DFT results

initially unpassivated TiN(100) with sulfur adsorbed to an areal density of 2.8 atoms/nm², reaction S(g) → S(surface), A = 0.71 nm² per surface cell
functional: r²SCAN+rVV10
remark: not checked against measurements; a rebuilt layer, which a real surface needn't reach
ΔE_r averaged over coverage from 0 to this value: -3.99 eV